Simulation summary

Crystal; Space group; System; Theory; Result
SrAuAs; P6₃/mmc, No. 194; under biaxial strain of +3% in the (10-10) plane; PET-OMat-S (machine-learned potential); "strain energy per atom 13.78 meV atom⁻¹; avg. in-plane stress (+ = tension) 2.745 GPa"
InGa₃Al₂P₂As₄; P1, No. 1; +2% [100] uniaxial strain, lateral dimensions fixed; GFN1-xTB (tight binding); "strain energy per atom 3.065 meV atom⁻¹; longitudinal stress in uniaxial tension (+) or compression (−) 2.115 GPa"
CuPt-ordered GaP₀.₅As₀.₅; -; uniaxial [11-20] strain of +1.5%; r2SCAN+D3(BJ); "strain energy per atom 2.024 meV atom⁻¹; longitudinal stress in uniaxial tension (+) or compression (−) 2.005 GPa"
ordered InSb₀.₅As₀.₅; P-4m2, No. 115; under biaxial strain of +1% in the (001) plane; PBE; "strain energy per atom 1.074 meV atom⁻¹; avg. in-plane stress (+ = tension) 0.513 GPa"
SiO₂; P6₂22, No. 180; uniaxial [1-100] strain of -0.75%; r2SCAN; "strain energy per atom 0.373 meV atom⁻¹; longitudinal stress in uniaxial tension (+) or compression (−) -0.993 GPa"
cubic InP; F-43m, No. 216; (001) plane strained biaxially by -4.5%, remaining dimensions unchanged; PBE; "strain energy per atom 50.80 meV atom⁻¹; avg. in-plane stress (+ = tension) -7.414 GPa"
Mg₂InVO₆; Cc, No. 9; under biaxial strain of +2% in the (001) plane; PBE; "strain energy per atom 4.076 meV atom⁻¹; avg. in-plane stress (+ = tension) 2.625 GPa"
InGa2AlSb4; R3m; +1.5% biaxial strain in the (0001) plane; PET-MAD-S 1.6 (machine-learned potential); "strain energy per atom 4.474 meV atom⁻¹; avg. in-plane stress (+ = tension) 1.501 GPa"
Ga6PN5; P31m; +0.5% biaxial strain in the (0001) plane; GFN1-xTB (tight binding); "strain energy per atom 0.453 meV atom⁻¹; avg. in-plane stress (+ = tension) 0.979 GPa"
GeSc₂SeTe₃; Imm2, No. 44; uniaxial [010] strain of +1.6%; PBE; "strain energy per atom 2.416 meV atom⁻¹; longitudinal stress in uniaxial tension (+) or compression (−) 1.666 GPa"
ordered ZnGa₀.₅Al₁.₅O₄; Cm, No. 8; uniaxial [010] strain of +2%; PBEsol; "strain energy per atom 1.897 meV atom⁻¹; longitudinal stress in uniaxial tension (+) or compression (−) 3.154 GPa"
rhombohedral AgBiSe2; R-3m; -2.4% biaxial strain in the (11-20) plane; PBEsol; "strain energy per atom 8.672 meV atom⁻¹; avg. in-plane stress (+ = tension) -2.460 GPa"